With r2SCAN, we obtain for tetragonal BaAc2P2 (P4/nmm) a formation energy of -1.40 eV per atom. With r2SCAN, we obtain for Cs4BSe2I3 (C2/m) (no spin) a formation energy of -1.35 eV per atom.